Computed values

- InBiSr2Te5 in Cmc21: r2SCAN+rVV10 shifted to the HSE06 gap long-wavelength refractive index 3.22, ε∞ 10.4, 589 nm refractive index 4.19, Δn(λ → ∞) 0.265, birefringence at a wavelength of 589 nm 1.018, photon energy hν at the 1 per micron onset of direct absorption 1.69 eV
- PaMnBiO6 in P312: r2SCAN+U shifted to the HSE06 gap long-wavelength refractive index 2.52, ε∞ 6.33, 589 nm refractive index 2.77, Δn(λ → ∞) 0.069, birefringence at a wavelength of 589 nm 0.020, photon energy hν at the 1 per micron onset of direct absorption 2.02 eV